* silicon dioxide (100) surface (space group Pna21), 10.3 Å slab: LAK electron affinity 4.62 eV; vs measured: SiO2 (phase not stated): electron affinity 0.9 eV
* cubic gallium antimonide (110) surface, 4.4 Å slab: DFT (LDA) electron affinity 3.98 eV; vs measured: electron affinity 4.06 eV (single crystal, (110) face, photoelectric threshold minus gap)
* Al2TeSe, sheet: DFT-PBEsol (remark: doubtful) electron affinity 3.74 eV
* Bi1 Br1 O4 Sc2, thin (101)-oriented layer, thickness ≈ 7 Å, indices referred to the ordered cell, S substituted for the outermost O: HSEsol electron affinity 3.31 eV
* WSSe, neutral W vacancy in a sheet, 36-atom cell: DFT-HSE06 (remark: doubtful) electron affinity 5.33 eV
* Hf1 O4 Sn1 (100) surface (space group Cmmm), 10.2 Å slab: DFT (LDA) electron affinity 6.47 eV
* Hf1 Mg1 N2 (110) surface (space group I-42d), 5.1 Å slab: HSE06@PBE electron affinity 2.37 eV
* Al1 In1 N2 (010) surface (space group Cm), 5.0 Å slab: DFT-PBEsol electron affinity 4.47 eV
* Mg2Hg2ZnTe5 (space group Cm), (010) surface, 4.5 Å film: DFT-PBEsol electron affinity 3.51 eV
* t-zirconium dioxide (101) surface, 14.7 Å slab: DFT (LDA) electron affinity 3.43 eV; vs measured: ZrO2 (phase not stated): electron affinity 2.4 eV
* Al1 As5 Ga2 In2 (11-20) surface (space group R3m), 8.4 Å slab: DFT-PBE electron affinity 3.97 eV
* B1 Ca3 N3 (110) surface (space group P4/mmm), 7.6 Å slab: HSE06@PBE electron affinity 1.82 eV
* Cd1 Mg1 S2 (11-20) surface (space group R3m), 4.1 Å slab: DFT-r2SCAN electron affinity 3.38 eV
* δ-CsPbI3 (space group Pnma), (010) surface, 4.8 Å film: DFT-r2SCAN electron affinity 2.72 eV
* h-MgO (space group P63/mmc), (10-10) surface, 18.3 Å film: DFT-PBEsol electron affinity 2.24 eV; vs measured: MgO (Fm-3m): electron affinity 0.85 eV
* distorted antiperovskite Ca3NAs (001) surface, 13.3 Å slab: DFT-PBEsol electron affinity 1.50 eV
* SnGeO4 (space group P21212), (010) surface, 7.7 Å film: DFT-PBE electron affinity 6.11 eV
* Pb2 S1 Se1 (100) surface (space group P4/nmm), 6.4 Å slab: DFT-PBEsol electron affinity 3.99 eV
* AlSc4N5 (space group I4/m), (100) surface, 3.5 Å film: DFT-PBEsol electron affinity 2.43 eV
* As2 In3 P1 (11-20) surface (space group P3m1), 8.6 Å slab: DFT-PBE electron affinity 4.09 eV
* titania-II (001) surface (space group Pbcn), 9.8 Å slab: DFT-r2SCAN electron affinity 4.44 eV; vs measured: TiO2 (phase not stated): electron affinity 4.1 eV (from conduction band minimum versus vacuum)
* ZB gallium(III) arsenide (110) surface, 6.0 Å slab: DFT-PBEsol electron affinity 4.86 eV; vs measured: electron affinity 4.07 eV (single crystal, (110) face, photoelectric threshold minus gap)
* PbSnS2 (space group R-3m), (10-10) surface, 4.8 Å film: DFT-PBE electron affinity 4.08 eV
* Ga3As2Sb (space group Imm2), (010) surface, 18.8 Å film: HSE06+D3(BJ) electron affinity 3.89 eV